Relaxed structures from a DFT study of Zr on Si's site next to interstitial Cu in SiO2 (P3221)

They can include metastable forms, forms that only their symmetry keeps from distorting, and reference structures, such as a clean host or a free molecule. Many lattices were held, and may come from another functional. Learned potentials proposed many of the starting structures, and made any amorphous part.

A supercell with the defect (1 Cu, 96 O, 47 Si and 1 Zr atoms, charge +2, net moment 1 μB), relaxed in HSE06:
145
Lattice="-12.2981 4.2602 0 -2.4596 -12.7805 0 7.3788 4.2602 10.8321" pbc="T T T"
Si -3.628 -6.246 0.005
Si -10.997 -2.019 0.004
Si -6.009 -2.047 0.026
Si -5.961 -10.598 0.08
Si -13.587 -5.996 0.183
O -11.862 2.575 0.437
O -12.007 -6.023 0.517
O -7.073 -6.047 0.647
O -2.165 -6.034 0.639
O -9.532 -1.755 0.618
O -6.909 2.353 0.61
O -4.523 -10.332 0.733
O -4.538 -1.871 0.654
O -9.573 -6.753 1.095
O -9.478 1.854 1.114
O -4.62 -6.796 1.158
O -12 -2.501 1.174
O -7.056 -2.468 1.176
O -2.028 -2.462 1.2
O -4.488 1.621 1.218
O -2.073 -10.645 1.528
Si -11.028 -6.481 1.731
Si -10.961 2.064 1.719
Si -6.058 -6.513 1.822
Si -1.16 -6.498 1.808
Si -8.531 -2.255 1.782
Si -3.509 -2.25 1.835
Si -5.955 1.865 1.826
Si -3.606 -10.632 2.028
O -11.562 0.71 2.328
O -11.545 -7.869 2.356
O -9.046 -3.648 2.403
O -6.549 0.511 2.448
O -6.614 -7.857 2.506
O -1.701 -7.842 2.51
O -4.001 -3.59 2.586
O -1.54 0.732 2.673
O -5.93 -5.35 2.931
O -1.065 -5.352 2.944
O -10.987 -5.342 2.865
O -3.461 -1.054 2.911
O 1.353 -1.081 2.872
O -5.931 3.015 2.936
O -8.514 -1.14 2.95
O -3.713 -9.453 3.127
Si -10.006 -4.258 3.545
Si -0.116 -4.204 3.539
Si -9.992 4.299 3.544
Si -7.572 -8.555 3.6
Si -5.054 -4.207 3.64
Si -7.57 -0.005 3.588
Si -2.607 -8.427 3.706
Si -2.584 0.04 3.692
O -8.679 -7.511 4.142
O -10.886 -3.1 4.236
O -6.052 -3.081 4.228
O -8.48 1.194 4.151
O 1.385 1.174 4.199
O -1.055 -3.117 4.273
O -3.563 1.153 4.315
O -3.387 -7.227 4.446
O 0.893 -4.815 4.646
O -9.107 -4.96 4.682
O -9.07 3.661 4.702
O -1.661 -9.122 4.806
O -6.717 -0.603 4.816
O -4.198 3.661 4.806
O -4.227 -4.801 4.91
O -1.757 -0.664 4.894
Si -8.651 -6.374 5.285
Si 1.348 -6.194 5.335
Si -8.548 2.281 5.344
Si -6.151 -1.979 5.397
Si 1.3 2.246 5.394
Si -1.185 -2.048 5.466
Si -3.658 2.29 5.46
Si -3.705 -6.16 5.574
O -7.116 -6.276 5.777
O -4.67 -1.699 5.988
O -7.105 2.496 6.023
O -9.55 -1.719 6.093
O 2.736 2.478 6.074
O -2.203 2.555 6.102
O 0.223 -1.827 6.188
O 0.226 -6.626 6.44
O -2.358 -5.79 6.47
O 2.737 -2.5 6.489
O 0.263 1.691 6.493
O -7.102 5.998 6.549
O -2.24 -2.619 6.599
O -7.075 -2.496 6.623
O -4.66 1.769 6.614
O -4.725 -6.725 6.688
Si -6.295 -6.723 7.075
Si 1.346 -2.28 7.248
Si -3.697 -2.16 7.152
Si -6.14 1.973 7.207
Si -1.157 1.976 7.183
Si 3.753 1.985 7.221
Si -1.12 -6.536 7.25
Si -8.546 -2.227 7.251
O -4.255 4.664 7.742
O -9.048 -3.636 7.841
O -6.66 0.574 7.817
O -1.707 0.607 7.82
O -1.583 -7.919 7.877
O 0.913 -3.694 7.934
O -4.246 -3.557 7.865
O 3.252 0.614 7.893
O -6.554 -5.591 8.21
Cu -2.704 -4.522 8.338
O -3.582 -1.109 8.344
O 3.82 -5.407 8.449
O 1.432 -1.186 8.419
O -6.133 3.029 8.433
O -0.971 3.052 8.37
O 3.836 3.129 8.36
O -1.004 -5.403 8.486
Si 2.334 -8.535 9.001
Si -2.609 0.005 9.002
Si -7.585 0.065 9.035
Si -5.139 4.153 9.005
Si -0.04 4.162 9.032
Si 0.048 -4.268 9.141
Si 2.329 -0.008 9.057
Zr -5.568 -4.354 9.225
O 3.754 -3.036 9.604
O 1.446 -7.37 9.676
O -1.043 -3.198 9.681
O -3.54 1.099 9.701
O 1.356 1.108 9.684
O -6 5.346 9.664
O -1.009 5.27 9.69
O -6.54 -2.912 9.942
O -3.808 -5.01 9.991
O -1.639 -0.676 10.093
O -4.149 3.595 10.147
O 5.742 3.61 10.14
O 0.93 3.613 10.183
O 0.881 -4.925 10.318
O 3.242 -0.575 10.259
O -6.654 -0.378 10.292
Si -1.137 -2.006 10.823
Si 6.27 2.238 10.783
Si -0.985 6.398 10.83
